Simulation summary

At the r²SCAN+rVV10 level, the etch step HF(g) → F (on 1 W) + H (on 1 O) (HF splitting its H-F bond, starting over W and O) on bare (001) surface of monoclinic WO3 (1.08 nm² slab cell) shows a lower bound on the transition state's imaginary frequency of 284 cm-1. According to ωB97M-V/SMD//B3LYP-D4, the aqueous cleavage of the Ge-O bond of Ge(GeH3)3-OGeH3 (a cluster model of germanium's native oxide) by HF with H3O⁺ (with 3 extra water molecules treated explicitly, 1 mol L⁻¹ preassembled etchant, via an associative pathway) (remark: this method missed its lab check) has an electronic energy of the first transition state relative to the separated reactants (Ge-F forms and H transfer) of -57.6 kJ/mol, an electronic energy of the intermediate relative to the separated reactants (adduct) of -65.2 kJ/mol and an electronic energy of the product complex relative to the separated reactants of -70.6 kJ/mol.